Simulation summary

orthorhombic CuBS2 (Pna21), (100) surface
functional: r²SCAN
surface energy: 0.35 J/m²

orthorhombic zinc gold indium telluride Zn2AuInTe4 (Pmn21)
functional: r²SCAN
density: 6.41 g/cm³
energy above competing phases: 35 meV/atom
cohesive energy: 2.65 eV/atom

monoclinic Se8S (C2)
functional: r2SCAN+rVV10
formation energy: 0.01 eV per atom

hexagonal platinum bismuth antimonide Pt3Bi2Sb (P63/mmc)
functional: r2SCAN, intrinsic part, bands filled at 300 K
remark: two meshes differ by 26
spin Hall conductivity in r2SCAN with the spin along its own flow: 2 ħ/e S/cm

rhombohedral potassium niobium sulfide KNbS2 (R3m)
functional: G₀W₀@r2SCAN, with spin-orbit coupling where it matters, at 300 K
density-of-states mass of the electrons by G0W0: 3.66 mₑ

HfTe3 (P21/m)
functional: r2SCAN+rVV10
computed band gap: 0.00 eV

orthorhombic NbMoCN (Pmm2)
functional: r²SCAN
volume: 10.6 Å³ per atom

monoclinic ordered MgIn0.25Ga0.75SbSe (Pm)
functional: r2SCAN+rVV10
net magnetic moment: 0.00 μB per atom

cubic lithium aluminum silicide Li12Al3Si4 (I-43d)
functional: r²SCAN
spin polarisation of the current, negative for the minority spin: 0.00 %
lowest plasma frequency of any direction: 2.74 eV
highest plasma frequency of any direction: 2.74 eV
resistivity times mean free path: 26.7 10⁻¹⁶ Ω m²
resistivity times mean free path, along the best axis: 26.7 10⁻¹⁶ Ω m²
resistivity times mean free path, along the worst axis: 26.7 10⁻¹⁶ Ω m²

orthorhombic Li2GeSe3 (Amm2)
functional: r²SCAN
electronic permittivity by r2SCAN: 6.12

ScV2MoC3H (C2/m), (10-2) surface
functional: r²SCAN
surface energy: 1.66 J/m²

AgO2 (P-3m1)
functional: r2SCAN+rVV10
highest plasma frequency: 3.44 eV
ratio of the highest to the middle plasma frequency: 1.0

MgNiO2 (R-3m), temperature: 300
functional: Boltzmann equation in PET-OMat, on a structure that the potential relaxed and DFT didn't
remark: without scattering by spins
mean lattice thermal conductivity at 300 K by the Boltzmann equation in a learned potential: 19.93 W/(m K)
lattice thermal conductivity in its best direction at 300 K by the Boltzmann equation in a learned potential: 21.20 W/(m K)
lattice thermal conductivity in its worst direction at 300 K by the Boltzmann equation in a learned potential: 17.40 W/(m K)
ratio of the best direction's lattice thermal conductivity to the worst's at 300 K by the Boltzmann equation in a learned potential: 1.22
mean lattice thermal conductivity with one isotope of each element at 300 K by the Boltzmann equation in a learned potential: 20.90 W/(m K)
lattice thermal conductivity along a at 300 K by the Boltzmann equation in a learned potential: 21.20 W/(m K)

orthorhombic Fe2RuTe3Se3 (P212121)
functional: r2SCAN+rVV10
volume: 18.7 Å³ per atom

cubic ordered ScSe0.25S0.75 (Pm-3m)
functional: r²SCAN
computed band gap: 0.00 eV

orthorhombic barium nitride BaN4 (Pnma)
functional: r²SCAN
formation energy: -0.33 eV per atom